We ran DFT (r2SCAN) on ScInTe₂ in No. 166 and found that its D_calc is 5.59 g/cm3, its cohesive energy is 3.73 eV/atom and its D(EF) is 0.104 per eV per atom.
When Tl2AgGa3Al4S12 in P1 is calculated with hybrid DFT (HSE06), the calculated band gap is 2.93 eV.
We ran r2SCAN+rVV10 on chalcopyrite BeGeAs₂ and found that its elastic shear modulus is 59 GPa and its Young's modulus is 141 GPa.
We ran PBE0 on CsRbSiO₃ in No. 12 and found that its E_form is -2.33 eV/atom.
We ran HSE06, with r2SCAN's spin-orbit correction on KZnGaAs₂ in No. 62 (wavelength: 940, thickness: 600, diameter: 5, bias: 1.2, gap: HSE06, bands: hse06) and found that its calculated photodiode band gap is 0.78 eV.
When TlYS₂ in No. 166 (carriers: both) is calculated with full matrix elements in PBEsol, on HSE06's bands, the electron mobility calculated with full electron–phonon matrix elements is 16 cm²/(V s) and the μh from full matrix elements is 88 cm²/(V s).
When Hf₂MoO₆ in No. 2 is calculated with r2SCAN+U, the V/N is 11.2 A^3/atom.
We ran strained cells' levels (r2SCAN, without spin-orbit coupling) on BiTeI in No. 166 (temperature: 600, bands: hse06, carriers: electrons, doping: 19) and found that its electron deformation potential is 3.8 eV.
When the (112̄0) face of 4H-ZnS is calculated with DFT (r2SCAN), the ionization energy is 6.39 eV. Experiment gives ZnS (phase not stated) an ionisation energy of 7.5 eV.
When MgHg₂ZnTe₄ in No. 121 (temperature: 600, bands: hse06, carriers: holes, doping: 19) is calculated with AMSET without the carriers' screening of phonons (r2SCAN's bands fitted to HSE06's, with spin-orbit coupling), the AMSET-calculated hole mobility μh at 600 K is 19 cm²/(V s), the hole mobility μh at 600 K along the second-highest-mobility axis (AMSET) is 19 cm²/(V s), the Fröhlich scattering fraction for holes in the impurity-free crystal at 600 K is 97 %, the polar optical phonon scattering rate of holes in the pure crystal at 600 K is 155.3 per ps, the μh (p = 10¹⁹ cm⁻³, 600 K, AMSET) is 17 cm²/(V s) and the σ (p = 10¹⁹ cm⁻³, 600 K, AMSET) is 28 S/cm.
We ran DFT (r2SCAN) on CoGa in No. 166 (remark: the magnetic order is undecided) and found that its net magnetization is 0.28 μB per atom.
When TaW2B in Cmcm is calculated with DFT (r2SCAN), the E_form is -0.32 eV/atom.
We ran DFT (r2SCAN) on Ba₃SnO in No. 194 and found that its D_calc is 5.52 g/cm3, its E_compound − E_competing phases is 14 meV/atom and its cohesive energy is 4.05 eV/atom.
When SiC₉ in No. 58 is calculated with r2SCAN+rVV10, the photon-energy span of the optically clear window above the lowest-lying plasmon mode is 0.00 eV, the spectral bandwidth of optical hyperbolicity is 0.61 eV, the CIELAB chroma C*ab is 4, the L* is 60, the CIELAB red–green component is -3 and the b* is -3.
We ran r2SCAN+rVV10 on (NO)(PF₆) in No. 146 and found that its E_form is -2.13 eV/atom.
When Al₇Te₁₀ in No. 155 is calculated with Boltzmann equation in r2SCAN+rVV10, the relative coherence contribution to the lattice thermal conductivity at 300 K (dispersion-corrected r2SCAN) is 8.00 %, the ratio of largest to smallest principal lattice thermal conductivity at 300 K from the phonon Boltzmann equation at the r²SCAN level is 1.43, the minimum over directions of the lattice thermal conductivity κl at 300 K from r2SCAN Boltzmann transport is 1.30 W/(m K), the mean phonon Γ/ω (r2SCAN+vdW, 300 K) is 1.0 % and the orientation-averaged phonon thermal conductivity at 300 K from r²SCAN Boltzmann transport calculations is 1.49 W/(m K).